Q: What does LDA give for ZrO₂ (polar orthorhombic, No. 29) doped with Ga and V on 3.12% and 3.12% of the cation sites respectively (stress-free, one quasi-random Zr30GaVO64 cell, uniform polarization reversal with oxygen crossing the cation planes, through Pbcm) (remark: not checked against measurements)?
A: The switching barrier is 119.6 meV per formula unit, the energy of the reversed state relative to the start, with the dopants left in place is -0.3 meV per formula unit and the spontaneous polarization (half the charge switched along c) is 72.4 μC/cm².

Q: What does PBEsol give for wurtzite Al0.67Sc0.33N with Ti on 8.33% of the cation sites and C on 8.33% of the anion sites (stress-free, one quasi-random Al28Sc16Ti4C4N44 cell, lowest unconstrained path found for polarization reversal in 48 formula units) (remark: not checked against measurements)?
A: The switching barrier is 26.1 meV per formula unit.

Q: What does r2SCAN+rVV10 give for o-HfO₂ (Pca2₁, polar) with 3.12% of O sites vacant and uncompensated ((001) film at +2% biaxial strain, Hf32O62 cell, uniform polarization reversal with the polar and spacer layers swapping roles) (remark: not checked against measurements; the path passes a structure below both polar states)?
A: The switching barrier is 36.4 meV per formula unit.

Q: What does LDA give for polar orthorhombic (Pca21) ZrO2 with Ge on 6.25% of the cation sites and Sn on 6.25% of the cation sites (stress-free, one quasi-random Zr28Ge2Sn2O64 cell, uniform polarization reversal through the tetragonal structure) (remark: not checked against measurements)?
A: The switching barrier is 18.1 meV per formula unit, the energy of the reversed state relative to the start, with the dopants left in place is 5.7 meV per formula unit and the spontaneous polarization (half the charge switched along c) is 45.1 μC/cm².

Task: estimate the r2SCAN+rVV10 result for ZrO₂ (polar orthorhombic, No. 29) doped with Mg and Ta on 6.25% and 12.5% of the cation sites respectively (stress-free, one quasi-random Zr26Ta4Mg2O64 cell, uniform polarization reversal with the polar and spacer layers swapping roles) (remark: not checked against measurements; the band's highest image may be no saddle; another path to the same state is lower).
Answer: switching barrier 70.6 meV per formula unit

Task: estimate the r2SCAN+rVV10 result for Hf₀.₂₅Zr₀.₇₅O₂:Sr (Pca2₁, 3.12% cation-site substitution, 1.56% of O sites vacant for charge balance) (stress-free, one quasi-random Zr24Hf7SrO63 cell, uniform polarization reversal through the tetragonal structure) (remark: not checked against measurements).
Answer: switching barrier 45.2 meV per formula unit, energy of the reversed state relative to the start, with the dopants left in place 28.4 meV per formula unit and spontaneous polarization (half the charge switched along c) 48.3 μC/cm²

Q: What does HSE06 on r2SCAN+rVV10 geometries give for HfO₂:Ca (Pca2₁, 6.25% cation-site substitution, 3.12% of O sites vacant for charge balance) ((001) film at 0% biaxial strain, one quasi-random Hf30Ca2O62 cell, uniform polarization reversal through the tetragonal structure) (remark: not checked against measurements; the tetragonal structure is distorted)?
A: The switching barrier is 55.1 meV per formula unit.

Q: What does r2SCAN give for polar orthorhombic (Pca21) ZrO2 with Lu on 6.25% of the cation sites and compensating vacancies on 1.56% of the O sites ((111) film at 0% biaxial strain, one quasi-random Zr30Lu2O63 cell, lowest unconstrained path found for polarization reversal in 32 formula units) (remark: not checked against measurements)?
A: The switching barrier is 28.2 meV per formula unit.

Q: What does PBEsol give for wurtzite ZnO containing 25 at.% calcium relative to total cations ((0001) film at -1% biaxial strain, one quasi-random Zn36Ca12O48 cell, lowest unconstrained path found for polarization reversal in 48 formula units) (remark: not checked against measurements)?
A: The switching barrier is 41.6 meV per formula unit.

Q: What does HSE06 on r2SCAN+rVV10 geometries give for wurtzite GaN with Gd on 33.3% of the cation sites ((0001) film at 0% biaxial strain, one quasi-random Ga32Gd16N48 cell, uniform polarization reversal through the layered hexagonal structure) (remark: not checked against measurements)?
A: The switching barrier is 352.5 meV per formula unit.

Task: estimate the HSE06 on r2SCAN+rVV10 geometries result for HfO₂ (polar orthorhombic, No. 29) doped with Ba and Nb on 6.25% and 12.5% of the cation sites respectively (stress-free, one quasi-random Hf26Nb4Ba2O64 cell, lowest unconstrained path found for polarization reversal in 32 formula units) (remark: not checked against measurements; the saddle is unconfirmed).
Answer: switching barrier 4.0 meV per formula unit

Q: What does PBEsol give for ZrO₂ (polar orthorhombic, No. 29) doped with Ba and W on 3.12% and 3.12% of the cation sites respectively (stress-free, one quasi-random Zr30BaWO64 cell, uniform polarization reversal with oxygen crossing the cation planes, through Pbcm) (remark: not checked against measurements)?
A: The switching barrier is 121.4 meV per formula unit, the energy of the reversed state relative to the start, with the dopants left in place is 0.4 meV per formula unit and the spontaneous polarization (half the charge switched along c) is 66.8 μC/cm².

Task: estimate the LDA result for polar orthorhombic (Pca21) ZrO2 with Ti on 12.5% of the cation sites ((111) film at 0% biaxial strain, one quasi-random Zr28Ti4O64 cell, uniform polarization reversal through the tetragonal structure) (remark: not checked against measurements).
Answer: switching barrier 40.5 meV per formula unit, energy of the reversed state relative to the start, with the dopants left in place 2.5 meV per formula unit and spontaneous polarization (half the charge switched along c) 57.6 μC/cm²

Q: What does r2SCAN give for strontium- and silicon-codoped wurtzite GaN, with 4.17% and 4.17% of cation sites occupied, respectively (stress-free, one quasi-random Ga44Sr2Si2N48 cell, lowest unconstrained path found for polarization reversal in 48 formula units) (remark: not checked against measurements)?
A: The switching barrier is 105.0 meV per formula unit.

Q: What does HSE06 on r2SCAN+rVV10 geometries give for polar orthorhombic (Pca21) HfO2 with Eu on 12.5% of the cation sites and compensating vacancies on 3.12% of the O sites (stress-free, one quasi-random Hf28Eu4O62 cell, lowest unconstrained path found for polarization reversal in 32 formula units) (remark: not checked against measurements)?
A: The switching barrier is 43.2 meV per formula unit.

Q: What does PBEsol give for ZrO₂ (polar orthorhombic, No. 29) doped with Sc and V on 6.25% and 6.25% of the cation sites respectively (stress-free, one quasi-random Zr28Sc2V2O64 cell, uniform polarization reversal through the tetragonal structure) (remark: not checked against measurements)?
A: The switching barrier is 14.3 meV per formula unit, the energy of the reversed state relative to the start, with the dopants left in place is 0.6 meV per formula unit and the spontaneous polarization (half the charge switched along c) is 44.5 μC/cm².

Task: estimate the LDA result for w-AlN:(Si,C) with Si substituting 2.08% of cations and C substituting 2.08% of anions (stress-free, one quasi-random Al47SiCN47 cell, uniform polarization reversal through the layered hexagonal structure) (remark: not checked against measurements).
Answer: switching barrier 202.4 meV per formula unit, energy of the reversed state relative to the start, with the dopants left in place 0.0 meV per formula unit and spontaneous polarization (half the charge switched along c) 136.9 μC/cm²

Q: What does r2SCAN give for wurtzite BeO with Zn on 16.7% of the cation sites (stress-free, one quasi-random Be40Zn8O48 cell, uniform polarization reversal through the layered hexagonal structure) (remark: not checked against measurements)?
A: The switching barrier is 243.3 meV per formula unit and the energy of the reversed state relative to the start, with the dopants left in place is 0.3 meV per formula unit.

Q: What does r2SCAN give for Hf₀.₇₅Zr₀.₂₅O₂:Y (Pca2₁, 12.5% cation-site substitution, 3.12% of O sites vacant for charge balance) (stress-free, one quasi-random Hf21Zr7Y4O62 cell, uniform polarization reversal with the polar and spacer layers swapping roles) (remark: not checked against measurements)?
A: The switching barrier is 45.5 meV per formula unit, the energy of the reversed state relative to the start, with the dopants left in place is 41.0 meV per formula unit and the spontaneous polarization (half the charge switched along c) is 40.2 μC/cm².

Task: estimate the r2SCAN result for polar orthorhombic (Pca21) HfO2 with Sr on 6.25% of the cation sites and compensating vacancies on 3.12% of the O sites ((001) film at -2% biaxial strain, one quasi-random Hf30Sr2O62 cell, uniform polarization reversal through the tetragonal structure) (remark: not checked against measurements; the tetragonal structure is distorted).
Answer: switching barrier 78.5 meV per formula unit, energy of the reversed state relative to the start, with the dopants left in place 76.4 meV per formula unit and spontaneous polarization (half the charge switched along c) 45.1 μC/cm²

Q: What does HSE06 on r2SCAN+rVV10 geometries give for HfO₂ (polar orthorhombic, No. 29) doped with Y and V on 6.25% and 6.25% of the cation sites respectively (stress-free, one quasi-random Hf28Y2V2O64 cell, uniform polarization reversal through the tetragonal structure) (remark: not checked against measurements; the tetragonal structure is distorted)?
A: The switching barrier is 17.1 meV per formula unit.

Q: What does r2SCAN+rVV10 give for Mg/Hf co-substituted wurtzite-type AlN with cation fractions x_Mg = 12.5% and x_Hf = 12.5% and the dopants fully segregated to every second cation plane normal to [0001] (stress-free, Al36Mg6Hf6N48 cell, uniform polarization reversal through the layered hexagonal structure) (remark: not checked against measurements)?
A: The switching barrier is 142.5 meV per formula unit, the energy of the reversed state relative to the start, with the dopants left in place is 0.0 meV per formula unit and the spontaneous polarization (half the charge switched along c) is 124.0 μC/cm².

Q: What does r2SCAN+rVV10 give for magnesium- and germanium-codoped wurtzite AlN, with 25% and 25% of cation sites occupied, respectively (stress-free, one quasi-random Al24Mg12Ge12N48 cell, uniform polarization reversal through the layered hexagonal structure) (remark: not checked against measurements)?
A: The switching barrier is 265.3 meV per formula unit, the energy of the reversed state relative to the start, with the dopants left in place is 13.2 meV per formula unit and the spontaneous polarization (half the charge switched along c) is 130.6 μC/cm².

Task: estimate the LDA result for wurtzite Zn₀.₆₇Mg₀.₃₃O:Ce with 4.17% cation-site substitution and 4.17% of cation sites vacant for charge compensation (stress-free, one quasi-random Zn28Mg16Ce2O48 cell, lowest unconstrained path found for polarization reversal in 48 formula units) (remark: not checked against measurements).
Answer: switching barrier 28.4 meV per formula unit

Task: estimate the HSE06 on r2SCAN+rVV10 geometries result for ZrO₂ (polar orthorhombic, No. 29) doped with Ge and Ti on 3.12% and 3.12% of the cation sites respectively (stress-free, one quasi-random Zr30GeTiO64 cell, uniform polarization reversal with oxygen crossing the cation planes, through Pbcm) (remark: not checked against measurements).
Answer: switching barrier 167.1 meV per formula unit

Q: What does LDA give for HfO₂:Nd (Pca2₁, 6.25% cation-site substitution, 1.56% of O sites vacant for charge balance) ((111) film at 0% biaxial strain, one quasi-random Hf30Nd2O63 cell, uniform polarization reversal through the tetragonal structure) (remark: not checked against measurements; the tetragonal structure is distorted)?
A: The switching barrier is 60.6 meV per formula unit, the energy of the reversed state relative to the start, with the dopants left in place is 32.8 meV per formula unit and the spontaneous polarization (half the charge switched along c) is 51.1 μC/cm².

Q: What does r2SCAN+rVV10 give for ZrO₂ (polar orthorhombic, No. 29) doped with Si and Ce on 3.12% and 3.12% of the cation sites respectively (stress-free, one quasi-random Zr30SiCeO64 cell, uniform polarization reversal through the tetragonal structure) (remark: not checked against measurements; the path passes a structure below both polar states; probably an upper bound)?
A: The switching barrier is 8.2 meV per formula unit.